Calculated properties

Formula, System, Method, Remark, Result
W(110) (clean surface), "(diisopropylamino)silane adsorbed on a full inhibitor layer of aniline (bound by aniline → C6H6N* + ½ H2; 2.7 per nm²), simulation cell cross-section 1.48 nm²", transition-state theory on r2SCAN+rVV10, "not checked against measurements; the inhibitors move aside, over an unknown barrier; with estimated vibrations", "Arrhenius activation energy of molecular desorption at 250 °C 1.77 eV; log10 of the prefactor of molecular desorption in s⁻¹ at 250 °C 18.7; lg(k_des/s⁻¹), molecular desorption, T = 150 °C -2.4; lg(k_des/s⁻¹), molecular desorption, T = 250 °C 1.7; lg(k_des/s⁻¹), molecular desorption, T = 350 °C 4.4"
Cu(111) (clean surface), "reaction [C5HF6O2]* + Ru(tmm)(CO)3 → [C5HF6O2]Ru(tmm)(CO)2* + CO (Ru(tmm)(CO)3 = tricarbonyl(trimethylenemethane)ruthenium) at a full inhibitor layer of hexafluoroacetylacetone (enol) (bound by Hhfac → C5HO2F6* + ½ H2; 2.7 per nm²), supercell area 1.48 nm², p_gas = 10 Pa", transition-state theory on optB88-vdW//r2SCAN+rVV10, not checked against measurements; an unconfirmed saddle; the separated products may be too high; with estimated vibrations, "log10 of net reaction events per site per second at 150 °C, disregarding competing reactions -22.3; log10 of net reaction events per site per second at 250 °C, disregarding competing reactions -18.3; log10 of net reaction events per site per second at 350 °C, disregarding competing reactions -15.5"
non-crystalline HfO2 with 6.7 surface OH groups per square nanometer, "GaCl3 adsorbed, supercell area 1.19 nm², p_gas = 10 Pa", transition-state theory on optB88-vdW//r2SCAN+rVV10, not checked against measurements; includes a surface proton's move; one patch of a glass that a learned potential made, "log₁₀ of the equilibrium fractional surface coverage of the undissociated molecule at 250 °C, reactions excluded 0.0"
bare (100) face of TiN, "reaction Mo(CO)6 → Mo(CO)5* + CO* at a full inhibitor layer of 1,2,4-triazole (bound by triazole → C2H2N3* + ½ H2; 5.6 per nm²), less one molecule per cell,, simulation cell cross-section 1.78 nm²", rev-vdW-DF2//r2SCAN+rVV10, "not checked against measurements; from a constrained structure, not a true saddle; its electronic state is in doubt", "ΔE‡ relative to the separated reactants 3.78 eV; activation barrier relative to the adsorbed state 4.45 eV; change in transition-state energy on inhibition, inhibited minus uninhibited, most favourable site on each surface 4.35 eV"
Ru(0001) (clean surface), "reaction HfCp(NMe2)3 → C11H22HfN3* + H* (by C-H scission; HfCp(NMe2)3 = (cyclopentadienyl)tris(dimethylamido)hafnium) at a full inhibitor layer of butyltrihydroxysilane (bound by Si(nBu)(OH)3 → SiC4H11O3* + ½ H2; 5.1 per nm²), less one molecule per cell,, simulation cell cross-section 1.57 nm²", r2SCAN+rVV10, an unconfirmed saddle; the reference layer relaxed to a lower form, "q_B(reacting Ru, TS) from Bader charge analysis 0.01 e; q_B(reacting C, TS) from Bader charge analysis 0.54 e; q_B(reacting H, TS) from Bader charge analysis -0.22 e"
(101) surface of α-cristobalite SiO2 with 4.9 single Si-OH groups per nm², "reaction O-H* + HfCp(NMe2)3 → O-Hf(C5H5)(NMe2)2* + HNMe2 (HfCp(NMe2)3 = (cyclopentadienyl)tris(dimethylamido)hafnium), simulation cell cross-section 1.63 nm²", optB88-vdW//r2SCAN+rVV10, r2SCAN+rVV10 missed its lab check on barriers; a lower path may exist, activation barrier relative to the adsorbed state 0.10 eV; ΔE‡ relative to the separated reactants -1.19 eV